Calculated properties

The (010) surface of BaCaSi (Pnma) (12.5 Å film) was studied in hybrid DFT (HSE06), where its ionization energy equals 2.93 eV.
An isolated sheet of ordered Sn$_{0.5}$Ge$_{0.5}$Se$_2$ (P2$_1$/m) (2 ML) was studied in DFT (LDA), where its ionization energy equals 5.79 eV.
In$_5$N$_3$P$_2$(11$\bar{2}$0) (R3m) (slab thickness = 3.7 Å) was studied in DFT (LDA), where its ionization energy equals 5.60 eV.
BaMg$_2$O$_3$(100) (Immm) (slab thickness = 5.3 Å) was studied in DFT (r2SCAN), where its ionization energy equals 4.23 eV.
Within TASK, AlB$_5$N$_6$(100) (C2) (slab thickness = 7.9 Å) is found to have an ionization energy of 6.96 eV.
Within DFT-PBEsol, the (010) surface of Ba2BiNbO6 (C2/m) (12.0 Å film) is found to have an ionization energy of 5.13 eV.
The (10$\bar{1}$1) surface of MgHfO$_3$ (magnesium hafnate) (R$\bar{3}$) (slab thickness = 17.5 Å) was studied in DFT-PBEsol, where its ionization energy equals 6.26 eV.
SrIn$_2$SnO$_6$(11$\bar{2}$0) (R$\bar{3}$) (slab thickness = 11.1 Å) was studied in DFT (r2SCAN), where its ionization energy equals 6.74 eV.
The (100) surface of TiSiO$_4$ (titanium orthosilicate) (P$\bar{4}$2$_1$m) (slab thickness = 6.6 Å) was studied in r2SCAN+D3(BJ)-ATM, where its ionization energy equals 8.06 eV.
Within hybrid DFT (HSE06), SrSiV$_2$O$_8$(10$\bar{1}$0) (P$\bar{3}$) (slab thickness = 4.6 Å) is found to have an ionization energy of 8.34 eV.
Within rev-vdW-DF2, an isolated sheet of ordered SnS$_{0.5}$Se$_{1.5}$ (P2/m) (2 ML) is found to have an ionization energy of 6.18 eV.
Within DFT-PBEsol, Sc$_2$GeTe$_4$(100) (I$\bar{4}$m2) (slab thickness = 8.7 Å) is found to have an ionization energy of 4.68 eV.
Within HSE12, the (100) surface of InAlAsSb (Pmn21) (10.8 Å film) is found to have an ionization energy of 5.50 eV.
Rb$_2$LiCoCl$_6$(11$\bar{2}$0) (P$\bar{3}$m1) (slab thickness = 13.7 Å) was studied in hybrid DFT (HSE06), where its ionization energy equals 7.46 eV.
Within hybrid DFT (HSE06), ordered Cd$_{0.5}$Zn$_{0.5}$O(010) (Pna2$_1$) (slab thickness = 6.9 Å) is found to have an ionization energy of 6.60 eV.
Within r2SCAN+rVV10, an isolated sheet of ordered ScSbSe$_{1.5}$Te$_{1.5}$ (Cm) (1-layer-thick film) (remark: doubtful) is found to have an ionization energy of 5.08 eV.